Simulation summary

Q: What does SevenNet-0 (machine-learned potential) give for Ag3Pd5Ni2 in No. 6?
A: The polycrystalline shear wave velocity is 1.842 km s⁻¹ and the θD from the mean sound velocity is 249.4 K.

Task: estimate the WC result for NaAu3ZrSe4 in No. 215.
Answer: speed of sound (longitudinal, polycrystalline) 2.836 km s⁻¹, polycrystalline shear wave velocity 1.185 km s⁻¹ and θD from the mean sound velocity 133.2 K

Task: estimate the DFT-LDA result for Mo4S7Te in R3m.
Answer: atomic volume 18.1 Å^3/atom

Task: estimate the HSE result for Sr3AlO in No. 221.
Answer: atomic volume 27.7 Å^3/atom